DFT results

tetragonal WCo2Cu (No. 139) / PBEsol / elastic Debye temperature 442.9 K